Simulation summary

Task: estimate the DFT (LDA) result for CuZnAlP2 (No. 47).
Answer: volume 16.9 A^3/atom

Q: What does DFT-PBEsol give for BaSrTi2O6 (Amm2)?
A: The volume is 12.2 A^3/atom.

Task: estimate the PET-OMAD-S (machine-learned potential) result for ScBP2 (No. 38) (pressure: 8 GPa).
Answer: volume 14.1 A^3/atom

Task: estimate the PET-OMat-S (machine-learned potential) result for TaNbP2 (No. 25) (uniaxial strain ε = -0.5% along [100]).
Answer: volume 16.0 A^3/atom